Computed values

Q: What does r2SCAN-D4//ωB97X-D3(BJ) give for the gas-phase dissociation MoCp2Br → MoCp2 + Br (remark: not checked against measurements)?
A: The energy required to break the bond at T = 0 K is 3.03 eV.